Calculated properties

Formula; Space group; Case; Theory; Volume [Å³ per atom]
CoB2GeO6; R-3; -; PBE+U; 9.0
phenacite-type germanium nitride; -; biaxially strained by +3% in the (0001) plane; PET-OMAD-S (machine-learned potential); 13.0